formula; symmetry; method; modulus of rigidity (G) [GPa]; modulus of elasticity in tension [GPa]; measured
zinc-blende CdSe; F-43m; r2SCAN+rVV10; 14; 40; "CdSe (F-43m): Young's modulus = 53 GPa (film, on GaSb (211)B substrate, nanoindentation); CdSe (P63mc): shear modulus = 15.3 GPa"